Calculated properties

crystal & space group & case & functional & surface energy [J/m2] \\
\hline
Ti2Rh & I4/mmm & (101) surface, ending in Ti over Rh & r2SCAN & 2.46 \\
LaRh2Ge2 (lanthanum rhodium germanide) & I4/mmm & (103)-oriented surface, Rh termination above Ge & r2SCAN & 1.17 \\
TlNdTe2 (thallium neodymium telluride) & R-3m & (10-14)-oriented surface, Te termination above TlNd & r2SCAN+rVV10 & 0.42 \\
(111) Heusler Cu2InMn surface & - & a half-occupied layer of Mn termination above Cu & r2SCAN & 1.49 \\
(001) C3H6KO7P surface & P212121 & H termination above a half-occupied layer of H, O (out of CO), H, C (out of CO), a half-occupied layer of H and CP & r2SCAN+rVV10 & 0.29 \\
Pd5AlGe (palladium aluminum germanide) & P4/mmm & (001)-oriented surface, a half-occupied layer of Ge termination above 2 Pd & r2SCAN & 1.70 \\
(102) AsS3Sb surface & Pnma & a half-occupied layer of S termination above Sb & r2SCAN+rVV10 & 0.25 \\
(110) BP2Rb3 surface & C2/c & RbP termination above Rb & r2SCAN+rVV10 & 0.31 \\
(010) GeSc5Se5 surface & C2/m & GeSc5Se5 termination above GeSc5Se5 & r2SCAN & 0.54 \\
Ba3Ga2N4 & Pnna & (111) surface, ending in Ba over Ga and N & r2SCAN & 0.71 \\
(011) AsCdP surface & I212121 & a half-occupied layer of Cd termination above As & r2SCAN & 0.70 \\
(20-1) Ca2O2S2Sn surface & C2/m & Ca termination above O & r2SCAN & 0.63 \\